[r2SCAN meta-GGA] Mo2FePt (P4/mmm, No. 123): Néel point = 170 K, mean-field ordering temperature = 287 K, Weiss temperature θ_W = -679 K, spin wave (SW) bandwidth W_SW = 113 meV
[r2SCAN meta-GGA] YAu2ZnGa2 (P-3m1, No. 164), 197Au Mössbauer spectrum: quadrupole splitting ΔE_Q of Au = 1.33 mm/s, Au-site V_zz = 12.6 ×10²¹ V/m², EFG asymmetry parameter η at the Au site = 0.00
[r2SCAN+rVV10] film of IrO2(101) (P4_2/mnm) on IrF3(11-20) (R-3c): interfacial dipole energy = -1.77 eV
[r2SCAN+rVV10] CsAuAl2Br8 (R-3), 197Au Mössbauer spectrum: quadrupole splitting ΔE_Q of Au = -0.18 mm/s, Au-site V_zz = -1.66 ×10²¹ V/m², EFG asymmetry parameter η at the Au site = 0.00
[r2SCAN meta-GGA] YSi3N5 (P2_12_12_1, No. 19): index of refraction for a-polarized light = 2.200, n_b = 2.200, n_c = 2.192
[r2SCAN meta-GGA] Ti6AuBi (Pm-3, No. 200), 197Au Mössbauer spectrum: quadrupole splitting ΔE_Q of Au = -0.11 mm/s, Au-site V_zz = -1.04 ×10²¹ V/m², EFG asymmetry parameter η at the Au site = 0.00
[r2SCAN+rVV10] Rb5HfS4 (Pmmn): energy above the hull (EAH) = 74 meV/atom, atomisation energy per atom = 3.70 eV atom⁻¹, ρ = 3.15 g/cc, DFT+SOC formation energy = -1.380 eV atom⁻¹
[r2SCAN+SOC] Ba4MnRuO8 (Cmmm, No. 65): Ru orbital moment for magnetization along the a axis = -0.006 μ_B, m_orb(Ru) for M ∥ c = -0.006 μ_B
[r2SCAN+rVV10 shifted to the HSE06 gap] C8H14Cl2N10 (P-1, No. 2): Abbe's number = 5.1
[r2SCAN+SOC] TaMnRuPt (Pmmm, No. 47): Ta orbital magnetic moment (spin quantization axis along b) = -0.045 μ_B, Mn orbital magnetic moment (spin quantization axis along b) = 0.017 μ_B, Ru orbital magnetic moment (spin quantization axis along b) = 0.005 μ_B, m_orb(Ta) for M ∥ c = -0.057 μ_B, m_orb(Mn) for M ∥ c = -0.005 μ_B
[r2SCAN shifted to the HSE06 gap] BaPd2SnS4 (C2): optical constant n at 589 nm = 2.82
[r2SCAN meta-GGA] MgRh2Ir (Cmmm, No. 65): Ir-site V_zz = 5.37 ×10²¹ V/m², EFG asymmetry parameter η at the Ir site = 0.71, magnitude of the Ir quadrupole coupling constant = 106 MHz, frequency of the uppermost Ir NQR line = 57.2 MHz